First-principles data

Ga$_2$SnGeP$_4$ (Fmm2) (on the lattice of SnIn2GeP4) was studied in r2SCAN, where its mean distance to the nearest neighbour equals 2.454 Å and its mean distance from the Ga site to its 4 nearest neighbours equals 2.525 Å.
N (Cmcm) (at 3 GPa) was studied in r2SCAN+D3(BJ) (remark: doubtful), where its mean distance to the nearest neighbour equals 1.106 Å.
Within r2SCAN, CuBaSO (Pmmm) (+1.5% uniaxial strain along [001], other dimensions held) is found to have a mean distance to the nearest neighbour of 2.408 Å, a shortest distance from S to its first shell of neighbours of 2.182 Å and a longest distance from S to its first shell of neighbours of 2.182 Å.
In2S3 (R-3c) (+1% uniaxial strain along [11-20], other dimensions held) was studied in HSE06, where its mean distance to the nearest neighbour equals 2.566 Å, its shortest distance from In to its first shell of neighbours equals 2.563 Å and its longest distance from In to its first shell of neighbours equals 2.725 Å.
PtMoSe$_2$Te$_2$ (P$\bar{3}$m1) (on the lattice of HfPtSe2Te2) was studied in r2SCAN+rVV10, where its mean distance to the nearest neighbour equals 2.661 Å and its mean distance from the Mo site to its 6 nearest neighbours equals 2.780 Å.
Within r2SCAN, YCu2GeP (I4mm) (on the lattice of YRu2GeP) is found to have a mean distance to the nearest neighbour of 2.533 Å and a mean distance from the Cu site to its 4 nearest neighbours of 2.411 Å.
β-V$_2$Zn$_2$O$_7$ (C2/m) (-4.5% biaxial strain in the (001) plane, other dimensions held) was studied in HSE06, where its mean distance to the nearest neighbour equals 1.728 Å, its shortest distance from Zn to its first shell of neighbours equals 1.937 Å and its longest distance from Zn to its first shell of neighbours equals 2.365 Å.
Within r2SCAN, ordered Sn$_{0.5}$Ge$_{0.5}$O$_2$ (Cmmm) (+2.4% biaxial strain in the (100) plane, other dimensions held) is found to have a mean distance to the nearest neighbour of 1.947 Å, a shortest distance from Ge to its first shell of neighbours of 1.887 Å and a longest distance from Ge to its first shell of neighbours of 1.984 Å.
Within HSE06, CoCaS$_2$O$_8$ (C2/m) (+1% uniaxial strain along [100], other dimensions held) is found to have a mean distance to the nearest neighbour of 1.583 Å, a shortest distance from O to its first shell of neighbours of 1.447 Å and a longest distance from O to its first shell of neighbours of 1.482 Å.
Within r2SCAN+D3(BJ), V$_2$TiHfSe$_2$Te$_6$ (P1) (on the lattice of HfTiZr2Se2Te6) is found to have a mean distance to the nearest neighbour of 2.670 Å and a mean distance from the V site to its 6 nearest neighbours of 2.723 Å.
Within r2SCAN+D3(BJ), In5Ga3Te8 (P3m1) (on the lattice of In5Ga3Se8) is found to have a mean distance to the nearest neighbour of 2.620 Å and a mean distance from the Te site to its 3 nearest neighbours of 2.686 Å.
Within r2SCAN, SnMg$_4$Se$_5$ (R$\bar{3}$m) (+1.12% shear strain between [0001] and [11-20]) is found to have a mean distance to the nearest neighbour of 2.759 Å, a shortest distance from Sn to its first shell of neighbours of 2.973 Å and a longest distance from Sn to its first shell of neighbours of 2.996 Å.